DFT results

## aqueous oxidation of the Si-B bond of SiH2(OH)-BH3⁻ (a cluster model of boron-doped silicon) by H2O2 with HCl, 3 additional explicit water molecules, 1 M preassociated etchant, single-step oxidation
ωB97M-V/SMD//B3LYP-D4 results
remark: this method missed its lab check
ΔGRC relative to isolated reactants (T = 25 °C): 4.4 kJ mol⁻¹
ΔGTS relative to separated reactants, Si-O formation, B-O formation, Si-B scission, O-O scission and H transfer, 25 °C: 110.2 kJ mol⁻¹
product-complex free energy at 25 °C, referenced to the free reactants: -498.9 kJ mol⁻¹

## the aqueous oxidation of the Si-Si bond of Si(OH)-Si at a corner of a ten-atom cage cut from silicon and capped with H, as on a (111) face (a cluster model of silicon) by H2O2 with HF, 3 further explicit waters, etchant at 1 mol/L, its parts already together, multistep oxidation
PBE0-D3(BJ)/SMD//B3LYP-D4 results
remark: this method missed its lab check
ΔGRC relative to isolated reactants (T = 25 °C): 14.2 kJ mol⁻¹
first transition-state Gibbs energy referenced to infinitely separated reactants (silicon–oxygen bond formation and 3 hydrogen transfers, 25 °C): 94.5 kJ mol⁻¹
Gibbs free energy of the intermediate (adduct) relative to the separated reactants at 25 °C: 88.1 kJ mol⁻¹
ΔG(TS2) vs. separated reactants (Si–O forming, Si–Si and O–O breaking, 3 H transfers, 25 °C): 96.3 kJ mol⁻¹
product-complex free energy at 25 °C, referenced to the free reactants: -466.7 kJ mol⁻¹